- Ca₃Ru₂O₇ (space group P2/c, monoclinic), (001) face, outermost layer O (out of CaO), subsurface Ca (out of CaO), O, RuO, CaO, RuO, O, CaO, CaO and O: r2SCAN work function 3.79 eV
- SrRuO₃ (space group R3̄c, rhombohedral), (101̄1) face, outermost layer half a plane of Ru, subsurface O: r2SCAN work function 3.93 eV [experiment: SrRuO3 (Pnma): work function = 5.3 eV (approximate value)]
- Fe₇Ir (space group P4/mmm, tetragonal), (101) face, outermost layer half a plane of Fe, subsurface 2 Fe and FeIr: r2SCAN work function 3.94 eV
- LaCu₁₃ (space group Fm3̄c, cubic), (111) face, outermost layer 3 Cu, subsurface Cu: r2SCAN work function 4.33 eV
- TiTaGaC (space group P63mc), (0001) surface, ending in Ga over Ta: r2SCAN work function 4.25 eV
- Sc4Te4Se (space group C2/m), (001) surface, ending in Te over Sc and Te: r2SCAN+rVV10 work function 4.40 eV
- Zr₄Cr₄Si₇ (space group I4/mmm, tetragonal), (210) face, outermost layer Zr (out of ZrSi), subsurface ZrSi₂: r2SCAN work function 4.09 eV
- Au₂InGa (space group P2₁/m, monoclinic), (001) face, outermost layer Ga, subsurface Au: r2SCAN work function 4.24 eV
- Mn₃Al₂B₂ (space group Cmmm, orthorhombic), (010) face, outermost layer Al, subsurface Mn: r2SCAN work function 3.85 eV
- Sr2Bi2Ti2OF2 (space group I4/mmm), (001) surface, ending in Bi over Ti2O: r2SCAN work function 4.77 eV
- Cu₃VTe₂Se₂ (space group Cmm2, orthorhombic), (021) face, outermost layer 3 Cu, subsurface Se: r2SCAN work function 5.60 eV
- TaV2B6 (space group P6/mmm), (11-21) surface, ending in 3 B over TaV2: r2SCAN work function 4.59 eV
- Sc₂BiSb (space group P6₃/mmc, hexagonal), (0001) face, outermost layer half a plane of Bi, subsurface Sc: r2SCAN+rVV10 work function 4.90 eV
- Nb2O3F3 (space group R-3m), (01-12) surface, ending in half a plane of OF over Nb: r2SCAN work function 5.13 eV
- TiTa₂AlC₂ (space group P6₃/mmc, hexagonal), (101̄1) face, outermost layer Ta, subsurface C, Al (out of AlC), Ta, Ti, Ta, C (out of AlC) and C: r2SCAN work function 3.90 eV
- Mg₃Mn₂Al₁₈ (space group Fd3̄m, cubic), (111) face, outermost layer Mg, subsurface 3 Al: r2SCAN work function 4.00 eV